At the MS-PBEl level, a neutral hafnium-on-palladium antisite defect (HfPd) in HfTiMoPd (P4mm) (32-atom cell, from the pure elements) (remark: doubtful: it includes the strain energy of another functional's geometry) shows an energy of formation of 2.17 eV.
According to MACE-MPA-0 (machine-learned potential), a neutral vacant oxygen site (VO) (4-fold site) in Sc6NbO12 (R-3) (38-atom cell, from the pure elements) has an energy of formation of 1.15 eV.